ScMgSn (space group I4/mmm); r²SCAN; ρ(300 K) 22 μΩ·cm
NaPd2Si2 (space group I4/mmm); PBEsol; ρ(300 K) 16 μΩ·cm
LaRh (space group Pnma); PBEsol; ρ(300 K) 42 μΩ·cm
NaRh2As2 (space group I4/mmm); PBEsol; ρ(300 K) 44 μΩ·cm
Li2BaPd2 (space group P4/mmm); r²SCAN; ρ(300 K) 13 μΩ·cm
Th2GeAs (space group R-3m); r²SCAN; ρ(300 K) 20 μΩ·cm
CsRh2As2 (space group I4/mmm); PBEsol; ρ(300 K) 22 μΩ·cm
ThPo (space group Pm-3m); r²SCAN; ρ(300 K) 10 μΩ·cm
CaThH4 (space group P4/mmm); PBEsol; ρ(300 K) 16 μΩ·cm
Mg2Rh (space group I4/mmm); PBEsol; ρ(300 K) 6 μΩ·cm
L21 Ru2TiAl; r²SCAN; ρ(300 K) 23 μΩ·cm
Hf4N3 (space group R-3m); PBEsol; ρ(300 K) 39 μΩ·cm